1. [110] asymmetric tilt GB, 55.9°, (-1 1 11)/(-7 7 5), in fcc Cu: PBEsol + Landauer transport (remark: the same calculation in r2SCAN missed its lab check; a lower structure may exist; a form of nearly equal energy has another resistance; may not be converged) areal resistance 0.136 fΩ m², mean probability of electron backscattering into the (-1 1 11) grain for incidence from that grain 13.4 %, mean probability of electron backscattering into the (-7 7 5) grain for incidence from that grain 13.0 %, conductance per area from the Landauer formula 0.9717 ×10¹⁵ S/m²
2. low quartz (silicon dioxide), antimony on the silicon site (Sb_Si), in its lowest form at each charge: hybrid DFT (HSE06) (remark: not checked against measurements) ΔE_f (q = +1, E_F = E_VBM) at a hydrostatic volume change ΔV/V_0 = -1.5% 6 meV, ΔE_f (q = +1, E_F = E_VBM) at a hydrostatic volume change ΔV/V_0 = +1.5% 0 meV, formation energy at -2% (001) biaxial strain relative to the unstrained crystal, charge state +1, Fermi level at the valence band maximum -2 meV, formation energy at +2% (001) biaxial strain relative to the unstrained crystal, charge state +1, Fermi level at the valence band maximum 29 meV, formation energy at -1% strain under [100] uniaxial stress relative to the unstrained crystal, charge state +1, energetically most favourable orientation, Fermi level at the valence band maximum -20 meV, formation energy at +1% strain under [100] uniaxial stress relative to the unstrained crystal, charge state +1, energetically most favourable orientation, Fermi level at the valence band maximum 4 meV